## MnOsSi2 (P21)
r2SCAN meta-GGA results
density of states within about 0.2 eV of the Fermi energy: 0.235 states/eV per atom
maximum local spin moment: 3.032 μB

## TiW3C2N2 (P3m1), on the lattice of CrW3C2N2
OFR2 results
density of states within about 0.2 eV of the Fermi energy: 0.296 states/eV per atom
spin polarization near the Fermi level: -10.77 %
maximum local spin moment: 0.482 μB

## Sc3N (R-3c), on the lattice of Sc3O
mBEEF results
remark: doubtful: the average over energy may be far from the value at the Fermi level itself, and can even change the other way
density of states within about 0.2 eV of the Fermi energy: 1.180 states/eV per atom

## CdI2-type ZrTe2
rSCAN results
density of states within about 0.2 eV of the Fermi energy: 0.237 states/eV per atom
average Fermi velocity: 3.985 10⁵ m/s

## MnAgIn2Te4 (I-42m)
HSE12s results
density of states within about 0.2 eV of the Fermi energy: 0.300 states/eV per atom
spin polarization near the Fermi level: -17.50 %
maximum local spin moment: 4.712 μB

## Ge2 S1 Se5 Zr1 (Cm)
DFT-LDA results
density of states within about 0.2 eV of the Fermi energy: 0.230 states/eV per atom

## Ca2 Cd1 Co3 (R-3m), ferromagnetic alignment
WC results
density of states within about 0.2 eV of the Fermi energy: 0.725 states/eV per atom
spin polarization near the Fermi level: -41.73 %
maximum local spin moment: 1.312 μB

## Fe1 Pt7 Si2 (I4/mmm)
DFT (PBEsol) results
density of states within about 0.2 eV of the Fermi energy: 0.526 states/eV per atom
spin polarization near the Fermi level: -32.49 %
maximum local spin moment: 3.309 μB
MAE (positive for easy axis): -0.180 meV atom⁻¹
magnetocrystalline anisotropy energy density (positive for an easy axis): -1.934 MJ/m³
orbital moment m_orb of the most strongly magnetic element: 0.016 μB

## 1T-NbS2 (P-3m1), [11-20] axis strained uniaxially by +2%
r2SCAN+D3(BJ) results
density of states within about 0.2 eV of the Fermi energy: 0.618 states/eV per atom
average Fermi velocity: 4.455 10⁵ m/s
ΔE vs. the undeformed cell: 3.333 meV atom⁻¹
uniaxial stress (+ tensile, − compressive): 2.882 GPa

## Cu2 Pb1 Te3 (Imm2), under 2 GPa
DFT (PBEsol) results
density of states within about 0.2 eV of the Fermi energy: 0.509 states/eV per atom
shear modulus (VRH average): 12.76 GPa
Young's modulus E in the Hill approximation: 35.72 GPa
Poisson's ratio (Voigt–Reuss–Hill average): 0.400
longitudinal wave speed c_L in a polycrystal: 3.283 km s⁻¹
isotropic aggregate V_S: 1.339 km s⁻¹

## Ir1 O3 Y4 (Cmmm)
DFT (PBEsol) results
density of states within about 0.2 eV of the Fermi energy: 0.542 states/eV per atom

## Al1 Cu1 Ir1 Nb1 (P4_2/mmc)
OFR2 results
density of states within about 0.2 eV of the Fermi energy: 0.540 states/eV per atom

## RuB (P-6m2), +1.6% uniaxial strain along [11-20]
optB88-vdW results
density of states within about 0.2 eV of the Fermi energy: 0.306 states/eV per atom
average Fermi velocity: 6.188 10⁵ m/s
ΔE vs. the undeformed cell: 3.321 meV atom⁻¹
uniaxial stress (+ tensile, − compressive): 6.411 GPa

## Hf1 Se6 Sn2 (R-3), -1% biaxial strain parallel to (0001)
rev-vdW-DF2 results
density of states within about 0.2 eV of the Fermi energy: 0.171 states/eV per atom
ΔE vs. the undeformed cell: 1.403 meV atom⁻¹
⟨σ_∥⟩ (tension positive): -0.961 GPa

## Br6 K2 Ta1 (Fm-3m), under biaxial strain of +1.5% in the (001) plane, other dimensions fixed
DFT (PBEsol) results
density of states within about 0.2 eV of the Fermi energy: 0.913 states/eV per atom
ΔE vs. the undeformed cell: 1.309 meV atom⁻¹
⟨σ_∥⟩ (tension positive): 0.447 GPa

## C2 Cr2 Ta1 (R-3m)
r2SCAN+rVV10 results
density of states within about 0.2 eV of the Fermi energy: 0.924 states/eV per atom

## Cr4Mo3 (C2/m)
MS2 results
density of states within about 0.2 eV of the Fermi energy: 0.678 states/eV per atom

## V3W5 (Im-3m), +1.2% uniaxial strain along [111]
DFT (PBEsol) results
density of states within about 0.2 eV of the Fermi energy: 0.552 states/eV per atom
uniaxial stress (+ tensile, − compressive): 3.111 GPa

## Co2 Cu3 Pt3 (Pm), same cell size and shape as Co2Cu3Ni3
DFT (PBEsol) results
density of states within about 0.2 eV of the Fermi energy: 0.881 states/eV per atom
spin polarization near the Fermi level: -44.92 %
maximum local spin moment: 1.505 μB

## Ba1 Li1 Si1 (P6_3/mmc)
DFT-LDA results
density of states within about 0.2 eV of the Fermi energy: 1.513 states/eV per atom

## N5 Nb4 Ti1 (C2/m)
SCAN results
density of states within about 0.2 eV of the Fermi energy: 0.409 states/eV per atom

## Lu3 Pt1 Rh2 (P4/mmm)
DFT-LDA results
remark: doubtful
density of states within about 0.2 eV of the Fermi energy: 0.413 states/eV per atom

## Ni2 Sb2 Zr1 (I4/mmm)
MS-PBEl results
density of states within about 0.2 eV of the Fermi energy: 0.505 states/eV per atom

## Co1 Ta2 W2 (I4/mmm), same cell size and shape as Ta2W2Ru
HSE06 hybrid DFT results
density of states within about 0.2 eV of the Fermi energy: 0.350 states/eV per atom
spin polarization near the Fermi level: 44.97 %
maximum local spin moment: 1.946 μB

## Ca1 Ir1 O3 (P6_322), +0.5% biaxial strain parallel to (0001)
DFT (PBEsol) results
density of states within about 0.2 eV of the Fermi energy: 0.550 states/eV per atom
ΔE vs. the undeformed cell: 0.392 meV atom⁻¹
⟨σ_∥⟩ (tension positive): 0.922 GPa

## Cu1 Pd1 Zr2 (P4/mmm)
DFT (PBEsol) results
density of states within about 0.2 eV of the Fermi energy: 1.067 states/eV per atom
average Fermi velocity: 3.425 10⁵ m/s

## B5 N2 P1 Sb2 (Imm2)
HSE06 hybrid DFT results
density of states within about 0.2 eV of the Fermi energy: 0.023 states/eV per atom

## As1 Sc1 Te1 (P4/nmm)
r2SCAN+SOC results
density of states within about 0.2 eV of the Fermi energy: 0.364 states/eV per atom

## Al2 Ga3 N4 P1 (R3m)
MS-B86bl results
density of states within about 0.2 eV of the Fermi energy: 0.061 states/eV per atom

## Co1 Ge1 Ni3 Si3 (R3), under biaxial strain of +3% in the (0001) plane, other dimensions fixed
DFT-LDA results
density of states within about 0.2 eV of the Fermi energy: 0.435 states/eV per atom

## Ca2Ag3Ga (R-3m)
r2SCAN+rVV10 results
density of states within about 0.2 eV of the Fermi energy: 0.531 states/eV per atom

## Cu1 O2 Tl1 (P-4m2)
DFT (PBEsol) results
density of states within about 0.2 eV of the Fermi energy: 0.646 states/eV per atom
average Fermi velocity: 1.369 10⁵ m/s
elastic constant C11: 178.8 GPa
elastic constant C12: 100.2 GPa
elastic constant C13: 94.52 GPa
elastic constant C33: 80.03 GPa